Simulation summary

hybrid DFT (HSE06) gives a vanadium substitutional on Y in cubic Y₂O₃ (charge -1, spin 3/2, on the Y site with 6 O at a mean 2.28 Å, about S6 symmetry, nucleus: O with 3 Y at 2.22 to 2.28 Å and 1 V at 2.27 Å, 2.27 Å from the atom with the most spin, mean of 6 alike) a l = 1 component of the spin population in the atom's PAW sphere of 0.003 electrons.

hybrid DFT (HSE06) gives the N-Zr pair (NO–ZrHf) in o-HfO₂ (No. 29) (charge 0, spin 1/2, on the O site with 3 Hf at a mean 2.10 Å, about C1 symmetry, nucleus: N with 2 Hf at 2.10 to 2.18 Å and 1 Zr at 2.19 Å, part of the defect and with the most spin) (remark: the electron may be partly the host's own) a l = 1 component of the spin population in the atom's PAW sphere of 0.522 electrons.

hybrid DFT (HSE06) predicts that Zn on Ti's site in tetragonal SrTiO3 (I4/mcm) (charge -1, spin 1/2, about C1 symmetry, nucleus: Ti with 6 O at 1.86 to 2.04 Å, 1.96 Å from the atom with the most spin) (remark: this charge is never the stable one; some of the distortion may be the host's own) has a l = 1 component of the spin population in the atom's PAW sphere of -0.003 electrons and a d-projected spin magnetization within the atom's PAW sphere of -0.035 electrons.

hybrid DFT (HSE06) predicts that Co on Ti's site in anatase TiO2 (I41/amd) (charge +1, spin 1, about Cs symmetry, nucleus: O with 3 Ti at 1.92 to 1.99 Å, 4.22 Å from the atom with the most spin, mean of 2 alike) (remark: a lower, rearranged state exists) has a l = 1 component of the spin population in the atom's PAW sphere of 0.024 electrons.

hybrid DFT (HSE06) predicts that a Zn substitutional on Sn (ZnSn) in rutile SnO₂ (No. 136) (charge 0, spin 1, about C2v symmetry, nucleus: O with 2 Sn at 2.14 to 2.16 Å and 1 Zn at 2.32 Å, with the most spin, mean of 2 alike) (remark: a lower, rearranged state exists) has a l = 1 component of the spin population in the atom's PAW sphere of 0.728 electrons.

hybrid DFT (HSE06) predicts that the La-La pair (LaAl–LaAl) in alpha-Al₂O₃ (charge -1, spin 1/2, about C1 symmetry, nucleus: O with 3 Al at 1.79 to 1.98 Å and 1 La at 2.20 Å, 2.2 Å from the atom with the most spin) has a l = 1 component of the spin population in the atom's PAW sphere of 0.024 electrons.

hybrid DFT (HSE06) predicts that the F-La pair (FO–LaZr) in monoclinic ZrO₂ (No. 14) (charge +1, spin 1/2, on the O site with 3 Zr at a mean 2.09 Å, about C1 symmetry, nucleus: O with 1 O at 2.10 Å and 4 Zr at 2.22 to 2.47 Å, 2.1 Å from the atom with the most spin) (remark: a lower, rearranged state exists) has a l = 1 component of the spin population in the atom's PAW sphere of 0.393 electrons.

hybrid DFT (HSE06) gives As on C's site next to Be on C's site in C (Fd-3m) (charge 0, spin 1/2, about C3v symmetry, nucleus: Be with 3 C at 1.62 Å and 1 As at 1.89 Å, part of the defect, 1.89 Å from the atom with the most spin) a l = 1 component of the spin population in the atom's PAW sphere of 0.058 electrons.